ordered AlTe$_{0.5}$Se$_{0.5}$, two-dimensional crystal by PBE → lattice constant a 3.949 Å, mean distance to the nearest neighbour 2.570 Å, height between the outermost atoms 5.020 Å, mean distance from Al to its 4 nearest neighbours 2.586 Å